Simulation summary

DFT (r2SCAN) predicts that triclinic MoNa$_{4}$N$_{2}$SO [P1, no. 1] (remark: doubtful: the cell and its end members may not have kept one structure) has a ΔE$_{mix}$ vs. P$\bar{1}$ Na$_{4}$MoN$_{2}$O$_{2}$ and P$\bar{1}$ Na$_{4}$MoN$_{2}$S$_{2}$ of 7.793 meV/atom.